DFT results

[optB88-vdW//rev-vdW-DF2] CH adsorbed on the Si-terminated (112) surface of tetragonal WSi2 precovered with Si at 14.5 nm⁻², simulation cell of 1.24 nm² in the surface plane (remark: the same calculation in rev-vdW-DF2 missed its lab check on clean surfaces; the search may have missed a lower arrangement of the layer): formation energy with CH4(g) and H2(g) as reference states = 0.47 eV
[HSE06] interstitial H near the Si(001)/Al2O3 interface, 0.8 Å into the amorphous Al2O3 from interface 2, the lower (001) face of Si against Al2O3, bonded to 1 O at charge +1, bonded to 1 Si at charge -1, Fermi level at the VBM of Si, against H2 molecules (remark: one site in one model; the defect moves or rebonds away from this site; not checked against measurements): formation energy, charge state 0 = 1.35 eV
[rev-vdW-DF2] atomic N adsorbed on Rh(100) (remark: this method missed its lab check): formation energy with NH3(g) and H2(g) as reference states = 0.26 eV
[HISS] V_P near the Al2O3/InP(001) interface with In termination, 4.9 Å into the InP from interface 2, the lower cation-terminated (001) face of InP against Al2O3, at a site bonded to 4 In, Fermi level at the VBM of InP, against black P (remark: one site in one model; not checked against measurements): formation energy, charge state +3 = 1.03 eV, formation energy, charge state +2 = 1.68 eV, formation energy, charge state +1 = 2.04 eV, formation energy, charge state 0 = 3.41 eV, formation energy, charge state -1 = 4.66 eV
[RPBE//rev-vdW-DF2] NH2(ads) on CO-precovered Ru(0001) with a CO areal density of 9.8 × 10^14 cm⁻², simulation cell of 1.02 nm² in the surface plane (remark: the same calculation in rev-vdW-DF2 missed its lab check on clean surfaces): formation energy with NH3(g) and H2(g) as reference states = 0.08 eV, adsorption energy difference from the bare surface (positive if weaker) = 0.27 eV
[optB88-vdW//rev-vdW-DF2] CCOH adsorbed on the Ir(100) surface (remark: the same calculation in rev-vdW-DF2 missed its lab check): formation energy w.r.t. CH4(g) + H2O(g) + H2(g) = 2.24 eV
[HSE06] polar-face SiO2/4H-SiC structure with one O atom near the interface replaced by N, 0.9 Å into the amorphous SiO2 from interface 1, the Si face, (0001), of 4H-SiC against SiO2, at a site bonded to 2 Si, Fermi level at the VBM of 4H-SiC, against N2 molecules and O2 molecules (remark: one site in one model; not checked against measurements): formation energy, charge state 0 = 5.33 eV, formation energy, charge state -1 = 6.43 eV
[optB88-vdW//rev-vdW-DF2] CH3CH(CH2)CH3 adsorbed on Al-terminated θ-CuAl2(001) precovered with 2.7 (Cp) per nm², simulation cell of 1.83 nm² in the surface plane (remark: the same calculation in rev-vdW-DF2 missed its lab check on clean surfaces; the layer rearranges into a higher form than its reference, and a lower one may exist): formation energy with CH4(g) and H2(g) as reference states = 2.65 eV
[r2SCAN] Al on Ga's site near the interface of Al2O3 on GaN(0001), 0.8 Å into the GaN from interface 1, the Ga face, (0001), of GaN against Al2O3, at a site bonded to 3 N + 1 O, Fermi level at the VBM of GaN, against fcc Al and α-Ga (remark: one site in one model; not checked against measurements): formation energy, charge state 0 = -2.04 eV
[HSE06] V_O+H complex in a-InAlO with In:Al = 2:1, mean over sites, Fermi level at the conduction band minimum, against ½O2 and ½H2 (remark: a learned potential made the glass; not checked against measurements): formation energy of the defect in the +1 charge state = 3.14 eV
[RPBE//rev-vdW-DF2] CH2C(C)O adsorbed on the Al/Ru-terminated RuAl(110) surface (remark: the same calculation in rev-vdW-DF2 missed its lab check): formation energy w.r.t. CH4(g) + H2O(g) + H2(g) = 4.54 eV
[optB88-vdW//rev-vdW-DF2] AlH3F adsorbed on Al-terminated D023-ZrAl3(110) (remark: the same calculation in rev-vdW-DF2 missed its lab check): formation energy with Al(s), HF(g) and H2(g) as reference states = -2.69 eV
[HSE06] interstitial Si near the interface of HfO2/SiO2 on Si(001), 2.6 Å into the amorphous SiO2 from interface 1, the upper (001) face of Si against SiO2, bonded to 2 O at charge +2, bonded to 1 O + 2 Si at charge -2, Fermi level at the VBM of Si, against Si (remark: one site in one model; includes a wider rearrangement of the stack; the defect moves or rebonds away from this site; not converged with the cell's size; not checked against measurements): formation energy, charge state -2 = 4.54 eV
[RPBE//rev-vdW-DF2] atomic Co adsorbed on Al/Co-terminated CoAl(110) precovered with 2.2 I per nm², simulation cell of 0.91 nm² in the surface plane (remark: the same calculation in rev-vdW-DF2 missed its lab check on clean surfaces): formation energy relative to Co(s) = 0.79 eV
[HSE06] near-interface titanium interstitial in SiO2/Si(001) model 2, 1.0 Å into the Si from interface 1, bonded to 3 O + 1 Si at charge +2, bonded to 3 O + 1 Si at charge -1, Fermi level at the VBM of Si, against hcp Ti (remark: one site in one model; a hybrid's energy for a metal is a doubtful reference; not checked against measurements): formation energy, charge state +1 = -0.92 eV, formation energy, charge state 0 = 0.01 eV, formation energy, charge state -1 = 0.75 eV
[r2SCAN] oxygen vacancy near the GeO2/Ge(110) interface, 2.0 Å deep in amorphous GeO2 measured from interface 1, site bonded to 2 Ge atoms, Fermi level at the VBM of Ge, O2 molecules as reservoir (remark: one site in one model; not checked against measurements): formation energy, charge state 0 = 2.85 eV
[rev-vdW-DF2] CH2OH(ads) on CO-precovered Mo(321) with a CO areal density of 9.0 × 10^14 cm⁻², simulation cell of 1.11 nm² in the surface plane (remark: this method missed its lab check on clean surfaces; the layer rearranges into a higher form than its reference, and a lower one may exist; the layer has a lower arrangement that the search missed; the search may have missed a lower arrangement of the layer): formation energy w.r.t. CH4(g) + H2O(g) + H2(g) = 0.61 eV, adsorption energy difference from the bare surface (positive if weaker) = 0.31 eV
[optB88-vdW//rev-vdW-DF2] Ru(dmbd) adsorbed on Ru/Si-terminated CsCl-type RuSi(110) precovered with 14.4 Si per nm², 0.97 nm² cell, dmbd: 2,3-dimethylbutadiene (remark: the same calculation in rev-vdW-DF2 missed its lab check on clean surfaces): formation energy with Ru(s), CH4(g) and H2(g) as reference states = 3.68 eV, adsorption energy difference from the bare surface (positive if weaker) = -1.24 eV
[HSE06] Hf at the Si site near the interface of orthorhombic Hf0.5Zr0.5O2(100) on a-SiO2, 2.1 Å into the amorphous SiO2 from interface 2, at a site bonded to 4 O, Fermi level at the VBM of orthorhombic Hf0.5Zr0.5O2, against hcp Hf and Si (remark: one site in one model; includes a wider rearrangement of the stack; not converged with the cell's size; its depth differs with its charge; a hybrid's energy for a metal is a doubtful reference; not checked against measurements): formation energy, charge state +4 = -7.26 eV, formation energy, charge state +3 = -5.59 eV
[r2SCAN] Al on Hf's site near the interface of amorphous HfO2 on amorphous InGaZn4O7, 1.0 Å into the amorphous HfO2 from interface 1, at a site bonded to 5 O, Fermi level at the VBM of amorphous InGaZn4O7, against fcc Al and hcp Hf (remark: one site in one model; not checked against measurements): formation energy, charge state 0 = 3.49 eV, formation energy, charge state -1 = 3.73 eV
[HSE06] H_i at the SiO2/Al0.25Ga0.75N interface for both polarities of Al0.25Ga0.75N, 2.4 Angstrom into the amorphous SiO2 layer from interface 2, the N-face (000-1) Al0.25Ga0.75N/SiO2 interface, +1 state bonded to 1 O, -1 state bonded to 1 Ga, Fermi level at the top of the Al0.25Ga0.75N valence band, against H2 molecules (remark: one site in one model; its depth differs with its charge; not checked against measurements): formation energy, charge state -1 = 3.65 eV
[RPBE//rev-vdW-DF2] CHC(C)CHCHC adsorbate on Ni2Al3(10-11), Al-terminated (remark: the same calculation in rev-vdW-DF2 missed its lab check): formation energy with CH4(g) and H2(g) as reference states = 8.72 eV
[HISS] Si vacancy near the interface of HfO2/SiO2 on Si0.75Ge0.25(001) pseudomorphically strained to Si, 1.6 Å into the Si0.75Ge0.25 from interface 4, the lower (001) face of Si0.75Ge0.25 against SiO2, at a site bonded to 4 Si, Fermi level at the VBM of Si0.75Ge0.25, against Si (remark: one site in one model; the defect moves or rebonds away from this site; not checked against measurements): formation energy, charge state +2 = 3.12 eV
[r2SCAN] interstitial O near the Al2O3/Al0.25Ga0.75N(0001) interface, 3.8 Å into the amorphous Al2O3 from interface 1, the Ga face, (0001), of Al0.25Ga0.75N against Al2O3, bonded to 2 Al + 1 O at charge 0, bonded to 3 Al at charge -2, Fermi level at the VBM of Al0.25Ga0.75N, against O2 molecules (remark: one site in one model; not checked against measurements): formation energy, charge state 0 = 0.41 eV, formation energy, charge state -1 = 1.32 eV, formation energy, charge state -2 = 2.28 eV